At the crystal optics for second-harmonic generation (r²SCAN's bands, shifted to HSE06's gap) level, NaAsP2S6 (P1) (wavelength: 1550) shows a walk-off of the best phase-matched direction at 1550 nm of 14.8 degrees, a birefringence at 1550 nm of 0.651 and a shortest phase-matched harmonic of 509 nm.